DFT results

gas-phase dissociation InH2Me → InH2 + CH3 | PBE0-D3(BJ)//ωB97X-D3(BJ) (remark: not checked against measurements) | dissociation energy at 0 K: 2.63 eV
amorphous InGaZnO4 of low density (5.53 g/cm³), O vacancy (charge +1; the missing O was bonded to 4 In; nearest metals In at 2.2 Å, In at 2.3 Å, In at 2.5 Å, In at 2.5 Å and Ga at 3.5 Å) | HSE06 on r2SCAN geometries (remark: not checked against measurements; a learned potential made the glass; this form is never the stable one in HSE06) | square root of the second central moment of the full EPR spectrum due to In, Ga and H hyperfine interactions: 257.5 mT | RMS field spread σ_B of the whole In, Ga and H EPR hyperfine pattern about its center of gravity (largest single-nucleus contribution excluded): 168.6 mT | spin-density participation ratio normalised to a cell of about 170 atoms: 0.056
AlMe3 adsorbed on GaN(0001), with NH2 on three in four of the top Ga atoms and NH3 on the rest, molecular adsorbate, areal density 0.95 nm⁻² | RPBE-D3//r2SCAN+rVV10 (remark: not checked against measurements; the slab has an unscreened polarization field; counts from the monomer, though the vapour can be largely dimers) | energy of adsorption, negative when adsorption is favorable: -0.99 eV
rhenium nitride (Re₃N) (P6̄m2, No. 187) | DFT (PBEsol) (remark: not checked against measurements) | ballistic-limit conductance per cross-sectional area, current crossing the (0001) plane: 1.00 ×10¹⁵ S/m² | ballistic-limit conductance per cross-sectional area, current crossing the (101̄0) plane: 0.741 ×10¹⁵ S/m² | ballistic-limit conductance per cross-sectional area, current crossing the (112̄0) plane: 0.751 ×10¹⁵ S/m² | ballistic-limit conductance per cross-sectional area, current crossing the (101̄1) plane: 0.831 ×10¹⁵ S/m² | average Sharvin conductance per unit area over all plane orientations: 0.898 ×10¹⁵ S/m²
wurtzite GaN with Y on 41.7% of the cation sites, stress-free, one quasi-random Ga28Y20N48 cell | DFT-LDA (remark: the same calculation in r2SCAN+rVV10 missed its lab check) | ε_∞,⊥: 6.62 | high-frequency dielectric constant parallel to the c axis: 6.64
the reaction Ti(NH2)(HF)F3* → Ti(NH2)F3* + HF* on N/Ti-terminated TiN(100) | r2SCAN+rVV10//rev-vdW-DF2 (remark: the same calculation in rev-vdW-DF2 missed its lab check; freeing the products takes more than this barrier; a reactant or product has no intact minimum) | E_TS − E_IS, with the adsorbed reactant as initial state: 0.24 eV
Mg at the Σ3 (112)[1-10] symmetric tilt grain boundary in fcc Cu, one solute atom per 0.63 nm² | r2SCAN meta-GGA (remark: only its sign was checked against measurements) | Rice-Wang ΔW_sep per solute, no solute migration to a better surface site after cleavage (< 0 embrittling): -0.09 eV | segregation-induced change in ideal work of fracture per unit area, solute staying at its as-cleaved site: -0.02 J/m²
cubic Y2O3 (Ia-3), interstitial Ag | HSE06 hybrid DFT (remark: a lower state may be missing; the carriers may be the host's own; this method missed its lab check on levels) | zero-phonon line (ZPL) for electron capture at q = +2: 4.79 eV | relaxation energy for electron capture in charge state +2: 1.19 eV | average phonon energy for electron capture in charge state +2: 60 meV | S (Huang–Rhys, lower bound) for e⁻ capture at q = +2: 19.7 | classical barrier height E_b for radiationless electron capture at defect charge +2: 2.71 eV | emission peak energy for radiative electron capture in charge state +2: 3.60 eV
gaseous RuH2(CO)3 | ωB97X-D3(BJ) | magnitude of the dipole moment: 1.45 D
gas-phase reaction Ti(OtBu)4 + H2 → TiH(OtBu)3 + tBuOH | PBE0-D3(BJ) | absolute value of the TS imaginary frequency: 1128 1/cm | breaking H-H bond length in the transition state: 1.012 Å | Ti-O distance of the breaking bond at the TS: 2.049 Å | length of the incipient O-H bond at the first-order saddle point: 1.229 Å | length of the incipient Ti-H bond at the first-order saddle point: 1.944 Å
reaction TiF₄(AsH₃)(g) + e⁻ → TiF₃(AsH₃)⁺(g) + F(g) + 2e⁻ | PBE0-D3(BJ)//ωB97X-D3(BJ) (remark: not checked against measurements) | thermochemical threshold at 0 K: 12.72 eV
amorphous indium gallium zinc oxide with an atomic ratio of In:Ga:Zn = 1:1:2, O atom (bonded to 2 In and 2 Zn; 3.79 Å from the defect) at interstitial H (charge -1; as a hydroxyl; nearest metals Zn at 2.4 Å, Zn at 2.4 Å, Zn at 2.5 Å, Ga at 2.8 Å and In at 3.0 Å) | r2SCAN meta-GGA (remark: such values missed their lab check; a learned potential made the glass; it may ionize in a larger cell; metals trap two of the electrons, and in HSE06 such forms are almost never as stable as charge +1) | ¹⁷O C_Q: -1.94 MHz | η (EFG): 0.59